First-principles data

1. V6MoFe (space group P4/mmm), neutral missing vanadium atom (site 1 of 3), vs. pure elements, 32 atoms/cell: GGA-PBEsol formation energy 2.19 eV
2. Sm2O2S (space group P-3m1): HSE (remark: doubtful) calculated bandgap 2.40 eV